{"formula": "BaLa₂ZnO₅", "sg": "I4/mcm", "case": "neutral oxygen vacancy", "xc": "r2SCAN", "change of the net moment by a vacancy [μB]": 0.00}
{"formula": "Cu₂CdSnTe₃Se", "sg": "Cm", "case": "neutral copper vacancy", "xc": "r2SCAN", "change of the net moment by a vacancy [μB]": 0.00}
{"formula": "CdAlSbSe", "sg": "R3m", "case": "neutral selenium vacancy", "xc": "r2SCANh", "change of the net moment by a vacancy [μB]": 0.00}
{"formula": "sulvanite-type Cu₃TaS₄", "case": "neutral sulfur vacancy", "xc": "r2SCAN", "change of the net moment by a vacancy [μB]": 0.00}
{"formula": "MgZr₂N₃", "sg": "Pnma", "case": "neutral nitrogen vacancy", "xc": "r2SCAN", "change of the net moment by a vacancy [μB]": 0.00}
{"formula": "Cu₄HfTe₄", "sg": "P4̄3m", "case": "neutral copper vacancy", "xc": "r2SCAN+rVV10", "change of the net moment by a vacancy [μB]": 0.00}
{"formula": "GaGeO₃", "sg": "P3̄1m", "case": "neutral oxygen vacancy", "xc": "r2SCAN", "change of the net moment by a vacancy [μB]": 0.00}
{"formula": "AgCuZnGeTe₄", "sg": "I4̄", "case": "neutral silver vacancy", "xc": "r2SCAN+rVV10", "change of the net moment by a vacancy [μB]": 0.00}